First-principles data

With ωB97M-V/SMD//B3LYP-D4, we obtain for the aqueous-phase reaction between SiHF2(SiH3) and NH2OH forming SiF2(ONH2)(SiH3) and H2 (solutes in molecular (undissociated) form, 1 M in pure water, implicit solvation only) (remark: checked against only a few measurements) a Gibbs free energy of reaction at 25 °C of -79.2 kJ mol⁻¹ and an electronic energy difference ΔE_el (products minus reactants) of -78.2 kJ mol⁻¹.
With harmonic transition-state theory on rev-vdW-DF2, we obtain for RuCl4* dissociation to RuCl3* + Cl* on O/Ru(0001) with 9.8 O atoms/nm² (slab area 1.02 × 10⁻¹⁴ cm² per cell) (remark: this method missed its lab check on clean surfaces' barriers; may be too fast, as any rise to the separated fragments isn't counted) a base-10 logarithm of the forward reaction rate constant in s⁻¹ at 200 °C of 8.8, a base-10 logarithm of the forward reaction rate constant in s⁻¹ at 300 °C of 9.6, a base-10 logarithm of the forward reaction rate constant in s⁻¹ at 400 °C of 10.2 and a log10 γ (reaction probability per gas-phase collision with the surface, no blocking by the layer, 300 °C) of 0.0.
With transition-state theory on rev-vdW-DF2//r2SCAN+rVV10, we obtain for the ligand transfer F* + SiCl(CH3)3 → Cl* + SiF(CH3)3, which hands Cl to a top Al atom (originally bonded to 2 O and 2 F) on amorphous Al2O3 with 7.2×10¹⁴ F atoms/cm² (periodic surface cell, 1.11 nm² in area) (remark: r2SCAN+rVV10 missed its lab check on barriers; one patch of a glass that a learned potential made; the barrier may be largely the molecule's release from another site; the surface is metastable, as it has a lower form) a log10 of the reaction rate per free site (s⁻¹) from the gas at 1 Torr and 150 °C of -3.4, a log10 of the reaction rate per free site (s⁻¹) from the gas at 1 Torr and 250 °C of -2.8, a log10 of the reaction rate per free site (s⁻¹) from the gas at 1 Torr and 350 °C of -2.3, a log10(k/s⁻¹) from the adsorbed state at 150 °C of 0.0, a log10(k/s⁻¹) from the adsorbed state at 250 °C of 2.2 and a log10(k/s⁻¹) from the adsorbed state at 350 °C of 3.7.
Calculations on the band of the bend of OH bonded to Hf and Si (one mode per cell) at the reacting site after the step O-HfCl3* + iPrOH → O-HfCl2(OiPr)* + HCl (earlier: HfCl4 binds at O-H and loses Cl as HCl) on low-cristobalite SiO2(101) (single-silanol coverage: 4.9 nm⁻²) (computational cell 1.6 nm² in area) with PBEsol (remark: not checked against measurements; another conformer than in r2SCAN+rVV10; the product may have lower forms) yield an infrared band strength per cell for out-of-plane polarisation of 100 km/mol.
With r2SCAN+rVV10//rev-vdW-DF2, we obtain for HCHO* → HCO* + H* on Mo(110) precovered with 3.6 PF3/nm² (slab area 1.12 × 10⁻¹⁴ cm² per cell) (remark: the same calculation in rev-vdW-DF2 missed its lab check on clean surfaces' barriers; any barrier to entering the layer is left out) an apparent activation energy relative to the gas-phase reactant of -2.22 eV.
With r2SCAN+rVV10 on rev-vdW-DF2 geometries, we obtain for an ordered monolayer of the thiol C11H22S (R-SH → RS* + ½ H2, R = undec-10-enyl) on pristine Cu(100) (5.26 molecules/nm², 2 per cell) (remark: not checked against measurements; without the metal adatoms that real thiolates bind) a monolayer formation energy per molecule from the uncoated substrate and the vapor (negative values favorable) of -2.54 eV.
Calculations on a Zn substitutional on Ge in tetragonal germanium(IV) oxide (charge -1, spin 1/2, about D2h symmetry) with DD-PBE0 on HSE06 geometries yield a combined contribution of all germanium atoms to the net spin magnetisation of -0.02 electrons, a combined contribution of all oxygen atoms to the net spin magnetisation of 0.82 electrons and a combined contribution of all zinc atoms to the net spin magnetisation of 0.19 electrons.
Calculations on a Cl atom (bonded to 3 Rh of the surface; one of 2 alike) of the adsorbed product of the step TiCl3* → TiCl2* + Cl* (earlier: TiCl4 dissociates at its bond to Cl) on pristine Rh(111) (coverage 1.01 × 10¹⁴ cm⁻²) with RPBE ΔSCF on r2SCAN+rVV10 geometries (remark: not checked against measurements; the product may have lower forms) yield a ΔBE(Cl 2p3/2) vs. Cl bonded to Ti in TiCl4(g) (adsorbate-free surface work function Φ added) of -2.30 eV.
With PBEsol, we obtain for the band of the symmetric N-H stretch of hydrogen-bonded NH2 bonded to Ru and Si (one mode per cell) at the reacting site after the step Ru(chd)(CO)3 → Ru(chd)(CO)2* + CO (chd = 1,3-cyclohexadiene) on β-Si3N4(0001) with 6.0 NH2 and 6.0 NH per nm² (1.5 nm² cell) (remark: not checked against measurements; the product may have lower forms) an infrared band strength per cell for out-of-plane polarisation of 29 km/mol.
With HSE06, we obtain for an Y-site vacancy in bixbyite yttrium sesquioxide (Y site, CN = 6 (O), d_avg = 2.28 Å, M = 2 μB (q = +1), 1 μB (q = 0)) (remark: the carrier moves to other atoms on the way, and a lower barrier may exist; the host also self-traps holes; such barriers missed their lab check, and real ones can be far lower) a classical activation energy for hole capture at charge 0, from the CC diagram of 0.00 eV and a hole capture barrier from Marcus theory (initial charge state 0) of 0.01 eV.
Calculations on a complex of a Si substitutional on Ga and a N substitutional on O in indium gallium zinc oxide (InGaZnO4) (P2/m, #10) (no cation disorder, O site with first shell of 2 Ga + 2 Zn at mean distance 2.03 Å, net spin moment 1 μB in charge state +1 and 0 μB in charge state 0) with HSE06 + one-dimensional multiphonon theory (remark: such values missed their lab check badly, and real capture can be far faster) yield a direct nonradiative multiphonon hole capture cross section at T = 150 K, initial charge state 0 of 6.3e-15 cm², a hole capture coefficient C_p at 300 K by direct multiphonon capture, initial charge state 0 of 5.5e-08 cm³/s and an E_a(σ_p) near 300 K, q = 0 before capture of 0.01 eV.
With HSE06 + one-dimensional multiphonon theory, we obtain for a complex of substitutional S and substitutional Bi in alpha-germanium (M_tot = 0 μ_B at q = +1, M_tot = 1 μ_B at q = 0) (remark: it has rearranged away from the named sites; one charge is never the lowest (negative U); the carrier changes its orbital on the way; from an extrapolated curve; such values missed their lab check badly, and real capture can be far faster) a direct nonradiative multiphonon hole capture cross section at T = 300 K, initial charge state 0 of 1.3e-15 cm², a direct nonradiative multiphonon hole capture cross section at T = 150 K, initial charge state 0 of 1.3e-16 cm², a direct nonradiative multiphonon hole capture cross section at T = 450 K, initial charge state 0 of 2.8e-15 cm², a hole capture coefficient C_p at 300 K by direct multiphonon capture, initial charge state 0 of 2.5e-08 cm³/s and an E_a(σ_p) near 300 K, q = 0 before capture of 0.06 eV.
With optB88-vdW on rev-vdW-DF2 geometries, we obtain for an ordered monolayer of the alkyne C8H6 (R-C≡CH → RCC* + ½ H2, R = phenyl) on bare Co(0001) (3.81 molecules per nm², 2 per cell) (remark: not checked against measurements) a monolayer formation energy per molecule from the uncoated substrate and the vapor (negative values favorable) of -2.35 eV.
Calculations on cation-codoped polar orthorhombic HfO2 containing Sc (6.25% of cation sites) and Mo (3.12% of cation sites) (stress-free, single Hf29Sc2MoO64 special quasirandom structure, collective polarization reversal through the nonpolar tetragonal intermediate) with PBEsol (remark: the same calculation in r2SCAN+rVV10 missed its lab check; real films switch at far lower fields) yield an intrinsic E_c from the steepest slope of the path (forward) of 15.4 MV/cm and a backward intrinsic coercive field (maximum-slope estimate from the switching path) of 14.8 MV/cm.
With DD-PBE0 on HSE06 geometries, we obtain for a complex of a Ca substitutional on Al and a Ca substitutional on Al in wurtzite aluminium nitride (P63mc, #186) (charge +1, spin 3/2, about C1 symmetry, nucleus: Ca with 5 N at 2.17 to 2.89 Å, part of the defect, 2.22 Å from the atom with the most spin) (remark: the ground state is unsure; the isotropic part lacks core polarization) a ⁴³Ca Fermi-contact hyperfine constant of -11.2 MHz and an anisotropic ⁴³Ca hyperfine constant b (A∥ = a + 2b) of -2.39 MHz.
With r2SCAN on r2SCAN+rVV10 geometries, we obtain for a free-standing (-111) slab of monoclinic (P21/c) ZrO2 with 6 cation layers (bare slab, 2 Nd_Zr + 1 V_O per 44 Å² cell, Nd in the middle layers) (remark: not checked against measurements) a Nd solution energy with hexagonal Nd2O3 as source and monoclinic ZrO2 as sink of 0.771 eV per Nd and an absolute change on doping in the vacuum-level difference between the two faces of 0.28 eV.